DFT-r2SCAN predicts that cubic Lu2MgSe4(310) surface (space group Fd-3m, No. 227) has a surface energy of 0.70 J/m2.
r2SCAN+rVV10 gives rhombohedral AgSnTe2(11-26) surface (space group R-3m, No. 166) a surface energy of 0.53 J/m2.
DFT-r2SCAN predicts that triclinic Mg16Sn8Ge8BiP31(11-1) surface (space group P1, No. 1) has a surface energy of 0.76 J/m2.
DFT-r2SCAN gives tetragonal Nb4FeP(111) surface (space group I422, No. 97) a surface energy of 2.52 J/m2.
r2SCAN+rVV10 predicts that rhombohedral CsPrSe2(10-14) surface (space group R-3m, No. 166) has a surface energy of 0.42 J/m2.
DFT-r2SCAN gives monoclinic Ti8C4N3(20-1) surface (space group C2/m, No. 12) a surface energy of 1.77 J/m2.
DFT-r2SCAN gives the (101) surface of orthorhombic PtSi (space group Pnma) a surface energy of 1.40 J/m2.
DFT-r2SCAN gives monoclinic lead hexafluorozirconate(11-1) surface (space group C2/m, No. 12) a surface energy of 0.41 J/m2.
DFT-PBEsol gives the (010) surface of Ti3IrN (space group Imma) a surface energy of 2.53 J/m2.
DFT-r2SCAN predicts that the (11-20) surface of Lu2In (space group P63/mmc) has a surface energy of 1.04 J/m2.
DFT-r2SCAN gives cubic LiTCB(100) surface (space group P-43m, No. 215) a surface energy of 0.30 J/m2.
DFT-r2SCAN gives fcc titanium(001) surface a surface energy of 1.77 J/m2. Experimentally, Ti (phase not stated) has a mean surface energy of 1.7 J/m² (high temperature, printed temperature unit doubtful).